r²SCAN+rVV10 predicts that tetragonal GdFe5Si3 [No. 123] has a bulk modulus K of 138 GPa.

r²SCAN+U gives monoclinic K2Ni3F8 [No. 12] a bulk modulus K of 52 GPa.

r2SCAN gives tetragonal gamma-LiAlO2 a bulk modulus K of 101 GPa.

r²SCAN+rVV10 predicts that monoclinic YCu2Ga3 [No. 12] has a bulk modulus K of 107 GPa.

r²SCAN+rVV10 predicts that rhombohedral SrAl2Sb2O7 [No. 155] has a bulk modulus K of 67 GPa.

r2SCAN gives orthorhombic EuRhIn [No. 62] a bulk modulus K of 78 GPa.

r2SCAN predicts that tetragonal SmCuAl3 [No. 107] has a bulk modulus K of 93 GPa.

PBEsol gives orthorhombic HfIr2 [No. 65] a bulk modulus K of 269 GPa.